Calculated properties

tetragonal ordered Au3In0.75Al0.25 in P4/mmm by r2SCAN => Au 5d projected DOS at the Fermi level (states/eV per Au atom) 0.097, In 5s projected DOS at the Fermi level (states/eV per In atom) 0.13, In 5p projected DOS at the Fermi level (states/eV per In atom) 0.44, Al 3p projected DOS at the Fermi level (states/eV per Al atom) 0.45
scheelite-type barium molybdate by r2SCAN => valence-band hole effective mass within the ab plane 3.5 m0, hole mass parallel to the c-axis 9.5 m0
tetragonal Ba2Pt4Ga3Bi in P-4m2 by r2SCAN => ε_2 at 3 eV excluding the intraband (Drude) term 7.5, ε_2 at 5 eV excluding the intraband (Drude) term 7.4
hexagonal Zr6Bi2Sb in P-62m by r2SCAN => average partial charge on zirconium by Bader partitioning 0.90 e, average partial charge on bismuth by Bader partitioning -1.69 e, average partial charge on antimony by Bader partitioning -2.04 e
tetragonal Ba2Mg3InGe4 in P-4m2 by r2SCAN => ρλ product along the least favorable axis 334 ×10⁻¹⁶ Ω m²
tetragonal Y2Pd4InSn3 in P-4m2 by r2SCAN => ħω_p 4.96 eV, rms band velocity at the Fermi level 6.47 ×10⁵ m/s, figure of merit ρ_0λ 13.5 ×10⁻¹⁶ Ω m², plasma frequency along the direction where it is lowest 4.60 eV, maximum Drude plasma frequency 5.12 eV, resistivity–mean free path product along the best axis 12.4 ×10⁻¹⁶ Ω m²
tetragonal Mg2Ni5GeB2 in P4/mbm by r2SCAN => DOS(E_F) 0.50 per eV per atom
monoclinic Ca3Au3Al in C2/m by r2SCAN => DOS(E_F) 0.54 per eV per atom